## InAlPt [P4/nmm], 1 + 1 superlattice
r2SCAN meta-GGA results
bulk modulus K: 123 GPa

## AuNi₂ [P3̄m1]
EAM (force field) results
bulk modulus K: 129 GPa